Calculated properties

| compound | symmetry | case | functional | remark | formation enthalpy [eV] |
|---|---|---|---|---|---|
| ZnSc3N | Imma, No. 74 | neutral scandium monovacancy (13-fold site), 30-atom cell, from the pure elements | N12 | doubtful: it includes the strain energy of another functional's geometry | 3.16 |